First-principles data

Q: What does r2SCAN meta-GGA give for orthorhombic CuAlO2 [Pna2_1, #33]?
A: The E_f is -2.1 eV per atom.

Q: What does r2SCAN+U give for tetragonal MnTi2O6 [I4_1md, #109]?
A: The E_f is -2.8 eV per atom.

Q: What does r2SCAN meta-GGA give for monoclinic Cr7N [C2/m, #12]?
A: The E_f is -0.1 eV per atom.

Q: What does r2SCAN meta-GGA give for orthorhombic Mg3RuO5 [Pmmm, #47]?
A: The E_f is -2.1 eV per atom.

Q: What does r2SCAN+U give for monoclinic Cu2NiWO5 [C2, #5]?
A: The E_f is -1.4 eV per atom.

Q: What does r2SCAN meta-GGA give for tetragonal HfZrWAu [P4/nmm, #129]?
A: The E_f is -0.3 eV per atom.

Q: What does HSE06 hybrid DFT give for orthorhombic NaY(CO3)2 [Pmc2_1, #26]?
A: The E_f is -2.2 eV per atom.

Task: estimate the r2SCAN+rVV10 result for monoclinic Mn3InGaAs4 [P2_1/m, #11].
Answer: E_f -0.3 eV per atom

Task: estimate the r2SCAN+rVV10 result for MoS [Pm].
Answer: E_f -0.7 eV per atom

Q: What does r2SCAN meta-GGA give for tetragonal MgRh [P4/nmm, #129] (NM calculation)?
A: The E_f is -0.2 eV per atom.

Q: What does r2SCAN meta-GGA give for orthorhombic Nb3N4 [Cmcm, #63] (NM calculation)?
A: The E_f is -1.2 eV per atom.

Q: What does r2SCAN+rVV10 give for monoclinic Cu2SiO3(SeO3) [C2, #5]?
A: The E_f is -1.4 eV per atom.

Q: What does r2SCAN meta-GGA give for MgCr2C [P-3m1]?
A: The E_f is 0.1 eV per atom.

Task: estimate the r2SCAN+rVV10 result for Bi4TeS5 [Pmn21].
Answer: E_f -0.4 eV per atom

Task: estimate the r2SCAN+rVV10 result for orthorhombic Y2Cu2MgS5 [Cmc2_1, #36].
Answer: E_f -1.6 eV per atom

Q: What does r2SCAN meta-GGA give for monoclinic BaZnSbTe4 [Pc, #7]?
A: The E_f is -0.8 eV per atom.